Computed values

We ran HSE06 on r2SCAN geometries on an O atom (neighbours Ga at 1.92 Å (which has 4 O), Zn at 1.98 Å (4 O), In at 2.27 Å (4 O), In at 2.33 Å (6 O); 3.16 Å from the defect) at an O vacancy (charge +1; the missing O was bonded to 1 In, 1 Ga and 1 Zn; nearest metals In at 2.3 Å, Zn at 2.3 Å, Ga at 2.6 Å, Zn at 3.2 Å and Zn at 3.4 Å) in low-density amorphous structure of InGaZnO4 at 5.53 grams per cubic centimetre (remark: not checked against measurements; a learned potential made the glass; it may ionize in a larger cell) and found that its isotropic component of the ¹⁷O hyperfine tensor is -80.9 MHz, its ¹⁷O hyperfine principal value (smallest in magnitude) is -73.0 MHz, its ¹⁷O HFC tensor principal value of intermediate magnitude is -73.2 MHz and its ¹⁷O hyperfine tensor eigenvalue of greatest magnitude is -96.6 MHz.
When an O atom (neighbours Ga at 1.96 Å (which has 4 O), Ga at 2.01 Å (5 O), In at 2.14 Å (6 O), In at 2.48 Å (6 O); 2.43 Å from the defect) at an O vacancy (charge +1; the missing O was bonded to 3 Ga; nearest metals Ga at 1.6 Å, Ga at 1.9 Å, Ga at 2.2 Å, In at 3.2 Å and Ga at 3.7 Å) in amorphous oxide of In and Ga in the atomic ratio 1:2 is calculated with LAK on r2SCAN geometries (remark: not checked against measurements; a learned potential made the glass; this form is never the stable one in HSE06), the isotropic component of the ¹⁷O hyperfine tensor is -59.9 MHz, the ¹⁷O hyperfine principal value (smallest in magnitude) is -52.2 MHz, the ¹⁷O HFC tensor principal value of intermediate magnitude is -52.4 MHz and the ¹⁷O hyperfine tensor eigenvalue of greatest magnitude is -75.2 MHz.
We ran HSE06 on r2SCAN geometries on an O atom (neighbours Ga at 1.91 Å (which has 4 O), Ga at 1.94 Å (5 O), Ga at 1.96 Å (4 O); 2.39 Å from the defect) at an O vacancy (charge +1; the missing O was bonded to 2 Ga; nearest metals Ga at 1.7 Å, Ga at 1.9 Å, Ga at 3.0 Å, Ga at 3.5 Å and Ga at 3.6 Å) in amorphous-phase Ga2O3 (remark: not checked against measurements; a learned potential made the glass; this form is never the stable one in HSE06) and found that its isotropic component of the ¹⁷O hyperfine tensor is -31.1 MHz, its ¹⁷O hyperfine principal value (smallest in magnitude) is -18.2 MHz, its ¹⁷O HFC tensor principal value of intermediate magnitude is -18.6 MHz and its ¹⁷O hyperfine tensor eigenvalue of greatest magnitude is -56.4 MHz.
When an O atom (neighbours Ga at 1.83 Å (which has 3 O), Zn at 1.91 Å (4 O), Zn at 1.95 Å (4 O); 2.39 Å from the defect) at an O vacancy (charge +1; the missing O was bonded to 1 Ga and 3 Zn; nearest metals Ga at 1.7 Å, Zn at 1.8 Å, Zn at 2.8 Å, Zn at 2.8 Å and Zn at 3.1 Å) in amorphous oxide of Ga and Zn in the atomic ratio 1:5 is calculated with LAK on r2SCAN geometries (remark: not checked against measurements; a learned potential made the glass; this form is never the stable one in HSE06), the isotropic component of the ¹⁷O hyperfine tensor is -55.4 MHz, the ¹⁷O hyperfine principal value (smallest in magnitude) is -44.9 MHz, the ¹⁷O HFC tensor principal value of intermediate magnitude is -45.4 MHz and the ¹⁷O hyperfine tensor eigenvalue of greatest magnitude is -76.0 MHz.